r2SCAN + one-dimensional multiphonon theory with HSE06 coupling run on monoclinic HfO2 (P21/c), Ca on Hf's site next to interstitial H, net spin 1 μB at charge 0 and 0 μB at charge -1 (remark: one charge is never the lowest (negative U); the host also self-traps holes; from an extrapolated curve; such values missed their lab check badly, and real capture can be far faster) finished: hole capture cross section by direct multiphonon emission at 300 K for the defect in charge state -1 = 1.4e-15 cm²
RPBE ΔSCF on r2SCAN+rVV10 geometries run on clean Co(0001) surface, N atom (bonded to C and N, and to Co of the surface) of intact adsorbed 1,2,4-triazole, coverage 1.19 per nm² (remark: its lab check passed, but had no case like this) finished: N 1s core-level binding energy relative to EF (calibrated against one experimental peak) = 400.13 eV
TASK on r2SCAN geometries run on 3C-SiC (space group F-43m) doped with 1.5×10²¹ cm⁻³ Se occupying 3.12% of the C sites, periodic array of neutral dopants, at the undoped r2SCAN lattice, no spin-orbit coupling (remark: the same calculation in HSE06 missed its lab check; the mass is rough, as the band is strongly mixed) finished: electron Drude effective mass = 0.381 mₑ, unscreened Drude plasma energy = 3.31 eV
r2SCAN+rVV10 run on polar orthorhombic ZrO2 (space group 29) with cation-site Zn at 3.12% and compensating O vacancies on 1.56% of the O sublattice, (111) film at -2% biaxial strain, one quasi-random Zr31ZnO63 cell, lowest unconstrained path found for polarization reversal in 32 formula units finished: average volume per cation in the transition-state structure = 33.50 Å³, theoretical energy band gap (at the transition state) = 3.92 eV